First-principles data

* BaLi2Te2 [I4/mmm]: DFT-PBE formation energy from the elements -1.32 eV/atom
* KTlU2O6 [Fm-3m]: DFT (r2SCAN) mean atomic volume 16.1 Å³ per atom
* GaSCl [Pca21]: r2SCAN+rVV10 formation energy from the elements -1.09 eV/atom
* potassium monoferrite (KFeO2) [P212121]: r2SCAN+U calculated bandgap 3.53 eV
* Pd2HgTe3 [P-3m1]: r2SCAN+rVV10 crystal density 9.00 g/cm^3, decomposition energy ΔEd (compound minus competing phases) -31 meV per atom, energy of cohesion 3.20 eV/atom, density of states at the Fermi level 0.22 per eV per atom
* Cs2AgScF6 [Fm-3m]: PBE0 calculated bandgap 6.48 eV
* In5AgPo8 [P-42m]: r2SCAN+rVV10 formation energy from the elements -0.23 eV/atom
* LaH3 [Fm-3m]: hybrid DFT (HSE06) calculated bandgap 0.26 eV [expt.: optical gap 1.87 eV]